Computed values

PET-OMat-S (machine-learned potential) run on CuFeHf3 (space group Fmmm) finished: lowest zone-center optical phonon frequency (negative if imaginary) = 54.43 cm⁻¹
MACE-MPA-0 (machine-learned potential) run on NiPdCo2Fe4 (space group P4mm) (remark: doubtful: it relaxed to a cell whose proportions differ from the given one's by over 8%) finished: lowest zone-center optical phonon frequency (negative if imaginary) = 82.58 cm⁻¹
MACE-MPA-0 (machine-learned potential) run on BiGaRh2Nb2 (space group I-42d) finished: lowest zone-center optical phonon frequency (negative if imaginary) = 84.94 cm⁻¹
SevenNet-0 (machine-learned potential) run on CoIrSr (space group Imma) finished: lowest zone-center optical phonon frequency (negative if imaginary) = -60.04 cm⁻¹
SevenNet-l3i5 (machine-learned potential) run on Lu2CN2O2 (space group P-3m1) finished: lowest zone-center optical phonon frequency (negative if imaginary) = 92.31 cm⁻¹
PBEsol run on Ni3Co2Fe3Mn2 (space group P4/mmm) finished: lowest zone-center optical phonon frequency (negative if imaginary) = 74.21 cm⁻¹
MACE-MPA-0 (machine-learned potential) run on YTiTa2O8 (space group I-4) finished: lowest zone-center optical phonon frequency (negative if imaginary) = -40.24 cm⁻¹
PET-OMat-S (machine-learned potential) run on NiAuAgSb (space group P3m1) finished: lowest zone-center optical phonon frequency (negative if imaginary) = 23.60 cm⁻¹
PET-OMat-S (machine-learned potential) run on AlMn3Ti2 (space group Cmmm) finished: lowest zone-center optical phonon frequency (negative if imaginary) = 151.7 cm⁻¹
PET-OMat-S (machine-learned potential) run on CuFeAs2O6 (space group R3) finished: lowest zone-center optical phonon frequency (negative if imaginary) = 52.34 cm⁻¹
SOGGA run on rock-salt YN (space group Fm-3m), -0.8% biaxial strain in the (110) plane finished: lowest zone-center optical phonon frequency (negative if imaginary) = 186.8 cm⁻¹
MACE-MPA-0 (machine-learned potential) run on ZnHgBe2S4 (space group Cm) finished: lowest zone-center optical phonon frequency (negative if imaginary) = 41.72 cm⁻¹